DFT results

MnFe2Pt4Ni5 (Pmmm), +2% uniaxial strain along [100], other dimensions held; PBEsol; net magnetic moment μ 1.2 Bohr magnetons per atom
Co (Fm-3m); rSCAN; net magnetic moment μ 1.8 Bohr magnetons per atom [measured: saturation moment per atom 1.74 μB (fcc, saturation magnetization)]
Mn3Co2Ni (P4/mmm), -1.6% biaxial strain in the (001) plane; PBE; net magnetic moment μ 2.1 Bohr magnetons per atom
Pb2FeNbO6 (P4/mmm); r2SCAN; net magnetic moment μ 0.5 Bohr magnetons per atom
CoCu2 (Fm-3m); LDA; net magnetic moment μ 0.5 Bohr magnetons per atom
CsK2Ni2O4 (Cmcm); r2SCAN; net magnetic moment μ 0.1 Bohr magnetons per atom
Sc2MnFeO6 (R3); PBE (remark: not the ground state); net magnetic moment μ 0.7 Bohr magnetons per atom
Mn4Co4CN (P4/mmm), at 1.5 GPa; BLYP; net magnetic moment μ 1.4 Bohr magnetons per atom
Li4MnCo3O8 (R-3m), -2% biaxial strain in the (0001) plane; HSE06; net magnetic moment μ 0.1 Bohr magnetons per atom
Ca2ReCrO6 (Fm-3m); PBE+U; net magnetic moment μ 0.1 Bohr magnetons per atom
Zr5NiSb9 (P4/n); PBE; net magnetic moment μ 0.0 Bohr magnetons per atom
MoReS3Se (P3m1); LDA; net magnetic moment μ 0.0 Bohr magnetons per atom
BiVS4 (P2/m); PBE+D3(BJ); net magnetic moment μ 0.0 Bohr magnetons per atom
Fe2CoNi (P2/m); LDA; net magnetic moment μ 1.9 Bohr magnetons per atom
FePtNi2 (Cmmm); RPBE; net magnetic moment μ 1.1 Bohr magnetons per atom
W2MoReS8 (P-6m2), +4.5% shear strain between [1-100] and [0001]; r2SCAN; net magnetic moment μ 0.1 Bohr magnetons per atom